First-principles data

With r2SCAN, we obtain for P substituting for Ti at the coincidence interface of C54 TiSi2(001) with N-terminated TiN(111) (substituting on the most open Ti site, one solute atom per 1.38 nm², matched at 7:19 surface cells, rotated by 4.2°, TiN strained by -3.1% and -3.6%, with a the shortest axis and c the longest) (remark: not checked against measurements; an idealized interface, with no sites tried inside the TiN; the solute relaxes over 1 Å off that site) a segregation energy from a substitutional site in bulk TiSi2 (negative if bound) of -1.33 eV.
Calculations on Mn substituting for Si at the coincidence interface of C54 TiSi2(001) with Ru(0001) (one solute atom per 0.79 nm², matched at 1:3 surface cells, rotated by 29.9°, Ru strained by 2% and 1.4%, with a the shortest axis and c the longest) with PBEsol (remark: not checked against measurements; an idealized interface, with no sites tried inside the Ru) yield a segregation energy from a substitutional site in bulk TiSi2 (negative if bound) (most stable site) of -0.87 eV.